First-principles data

Task: estimate the r2SCAN meta-GGA result for one additional Br atom incorporated in an amorphous W2N matrix (mean of the model structures) (remark: not checked against measurements; a site's energy may be too low, if the glass itself settled; the glass itself settled at a saddle, which makes this unsure; a most stable site has a host atom moved to another place, and a lower one may have been missed; an unconverged hop may be higher; leaves out a cell with no converged saddle; a learned potential made the glass).
Answer: ZPE correction to E_D 0.01 eV